According to PET-OMat-S (machine-learned potential), B2C2Sr (space group I4/mcm, no. 140) has a ΔE_f of -0.32 eV/atom.
At the r²SCAN level, Cd3Pb4SSe4Te2 (space group Cm, no. 8) shows an atomic volume of 28.7 Å³/atom.
According to LDA, a lead dopant on a gallium site (Pb_Ga) in chalcopyrite CuGaTe2 (substitution level 1/8) has a calculated E_LUMO − E_HOMO of 0.000 eV.
According to r2SCAN+SOC, TaTi (100) (space group P4/nmm, no. 129) (14.7 Å thick) has a vacuum work function of 3.53 eV.
According to TM, AgAuSc (space group I4mm, no. 107) (remark: doubtful: it includes the strain energy of another functional's geometry) has a ΔE_f of -0.53 eV/atom.
According to r²SCAN, a neutral strontium vacancy defect (Vac_Sr) (site 1 of 2) in O9Sr3TaTi2 (space group P-3m1, no. 164) (30 atoms per supercell) has a DOS within ~0.4 eV of E_F of 0.000 states/eV per atom.
At the r2SCAN+SOC level, CGe6Si (11-20) (space group R3m, no. 160) (9.5 Å thick) shows a conduction band minimum below the vacuum level of 4.69 eV.
At the BEEF-vdW level, PdPt5S6Te6 (space group Cm, no. 8) shows a DOS within ~0.4 eV of E_F of 0.266 states/eV per atom.
According to r2SCAN+D3(BJ)-ATM, Ca2O4Zr (010) (space group Pbam, no. 55) (4.9 Å thick) has a γ_surf of 1.48 J m-2.
According to AM05, an aluminum dopant on a zinc site (Al_Zn) in GeO8SnZn4 (space group I-4m2, no. 119) (substitution level 1/8) (remark: doubtful: it includes the strain energy of another functional's geometry) has a ΔE_sub of -2.95 eV.
According to r²SCAN, a neutral Pt vacancy (site 2 of 4) in Ca2Pt7GaSi3 (space group I-4m2) (26-atom cell, from the pure elements) has a ΔE_f of 2.59 eV.
According to r²SCAN, LaMg5Y2 (100) (space group I4/mmm, no. 139) (5.3 Å thick) has an average nearest-neighbor distance of 3.184 angstrom, a z_max − z_min of the slab's atomic positions of 3.541 angstrom and a shortest interatomic distance d_min of 3.168 angstrom.